Calculated properties

We ran SevenNet-0+D3(BJ) (machine-learned potential) on I incorporated on the Se sublattice (site 1 of 3) in trigonal ZrSn4S7Se3 [P3m1] (1 in 9) and found that its substitutional energy is -0.5 eV. We ran PBEsol on reidite (zirconium silicate) and found that its calculated VBM–CBM gap is 4.2 eV. When ZrSiO4 (amorphous) is measured, the band gap is 6.0 eV. When rhombohedral RhPt3Sb8 [R-3] is calculated with SOGGA, the heat of formation is -0.5 eV per atom. When P incorporated on the O sublattice in cubic Ba2SnTiO6 [Fm-3m] (4.17% P) is calculated with PBEsol+SOC, the total magnetic moment per cell is 0.999 μB, the maximum site-projected spin moment is 0.309 μB and the maximum absolute site-resolved orbital moment m_orb is 0.004 μB. When Cd substituting for Mg in Ba2Mg3Zn [R-3m] (1 in 12) is calculated with r2SCAN, the density of states within about 0.4 eV of the Fermi energy is 0.875 states/eV per atom. When the (101) surface of tetragonal Ti5AlSn2 [I4/mcm] (11.5 Å film) is calculated with r²SCAN+D3(BJ)-ATM, the specific surface energy is 2.0 J m⁻². We ran PBEsol on Ca2Li8As3P [Pm] (remark: doubtful) and found that its electron effective mass is 0.39 m_0. We ran PBEsol+DMFT on tetragonal Sc2NbZn [P4/mmm] and found that its largest local d moment surviving at long times in the paramagnet is 0.144 μB, its largest unscreened (instantaneous) d-shell local moment is 1.802 μB and its effective mass enhancement is 1.053. We ran PBEsol on Au substituting for Pt in PtN2 [Pa-3] (1 in 8) and found that its substitutional energy is 2.8 eV. When the (010) surface of orthorhombic ytterbium(II) bromide [Pnnm] (10.1 Å film) is calculated with r²SCAN+D4 (remark: 4f levels left out), the electron affinity χ is 2.7 eV. We ran PET-OMAD-S (machine-learned potential) on a neutral Ga antisite on the Ir site (9-fold site) in monoclinic Y4Ir4Ga [C2/m] (27-atom cell, from the pure elements) and found that its formation enthalpy is 0.1 eV. When Ge substituting for Cu in B2 PdCu [Pm-3m] (1 in 16) is calculated with MS-PBEl (remark: doubtful: it includes the strain energy of another functional's geometry), the substitutional energy is -2.3 eV. When La incorporated on the Ba sublattice in langasite-type Ba3Ga3Si2NbO14 (1 in 6) is calculated with AM05, the calculated largest gap near EF is 3.604 eV and the calculated E_LUMO − E_HOMO is 0.000 eV. When Zr2AuC [P63/mmc] is calculated with HSE06, the density of states within about 0.4 eV of the Fermi energy is 0.595 states/eV per atom. We ran optB88-vdW on Ca6AuAg [I4/mmm] and found that its density of states within about 0.2 eV of the Fermi energy is 0.936 states/eV per atom. We ran r2SCAN on ScHfZr2Ti4 [Amm2] and found that its average nearest-neighbor distance around Ti (CN = 12) is 3.051 angstrom. When the (100) surface of SrCd2Ge2 [I4/mmm] (8.9 Å film) is calculated with HSE06, the calculated VBM–CBM gap is 0.0 eV. We ran PBEsol on the (001) surface of AuCuSeS3 [P21/m] (7.6 Å film) and found that its specific surface energy is 0.3 J m⁻². We ran rMS-RPBEl on Cd incorporated on the Pd sublattice in hexagonal MgPd3Au3 [P63/m] (1 in 12) and found that its density of states within about 0.4 eV of the Fermi energy is 0.363 states/eV per atom. When a neutral Sn antisite on the W site (next to 1 S and 5 Se) in monoclinic W3SnS4Se4 [Pm] (24-atom cell) is calculated with HSEsol, the density of states within about 0.4 eV of the Fermi energy is 0.287 states/eV per atom. We ran LDA on a neutral Ru-on-Al antisite in Hf6RuAl2 [P-62m] (27-atom cell) and found that its density of states within about 0.4 eV of the Fermi energy is 1.001 states/eV per atom. When Ru3Co [P63/mmc] is calculated with PBEsol, the cell parameter a is 5.266 angstrom, the lattice parameter c is 4.162 angstrom, the ρ_calc is 12.04 g/cm3, the average nearest-neighbor distance ⟨dNN⟩ is 2.558 angstrom and the shortest interatomic distance is 2.558 angstrom. We ran DD-r²SCANH on rhombohedral Sb2Se2Te [R3m] and found that its calculated largest gap near EF is 0.616 eV and its calculated E_LUMO − E_HOMO is 0.616 eV. We ran LDA on neutral H in an interstitial position in orthorhombic ZrSb [Cmcm] (36-atom cell, Sb-rich) (remark: doubtful: it includes the strain energy of another functional's geometry) and found that its formation enthalpy is -1.4 eV. We ran HSE06 on the (110) surface of tetragonal HfTi2C2N [I4mm] (6.6 Å film) and found that its vacuum work function is 3.4 eV. We ran TASK on Rb substituting for Ba (4-fold site) in LiBa2ReN4 [P21/m] (1 in 8) and found that its calculated largest gap near EF is 2.673 eV and its calculated E_LUMO − E_HOMO is 0.000 eV. We ran PBEsol on the (100) surface of monoclinic BaCoTe2O8 [C2/m] (8.4 Å film) and found that its valence band maximum below the vacuum level is 5.5 eV. We ran TASK on neutral H in an interstitial position in monoclinic Ba2VPO7 [Cm] (33-atom cell) and found that its calculated E_LUMO − E_HOMO is 1.147 eV. When the (11-20) surface of rhombohedral NaAcTe2 [R-3m] (4.7 Å film) is calculated with HSE06, the electron affinity χ is 2.3 eV. When the (11-20) surface of hexagonal Cr4AuGaC2 [P-6m2] (5.7 Å film) is calculated with HSE06, the magnetic moment per atom is 1.3 μ_B/atom. When a (10-10) film of Rb2LiCrI6 (about 14 Å thick (on the ordered crystal's own axes), with Br for the outermost I) is calculated with r2SCAN, the maximum site-projected spin moment is 3.127 μB. We ran r2SCAN on Ca incorporated on the Ba sublattice in orthorhombic Ba2Ag3GaAl4 [C222] (1 in 6) and found that its cell parameter a is 6.402 angstrom, its lattice parameter b is 6.440 angstrom, its lattice parameter c is 11.14 angstrom, its mean distance between the dopant and its 16 nearest neighbours is 3.481 angstrom and its per-atom volume change ΔV/V0 is -2.123 %.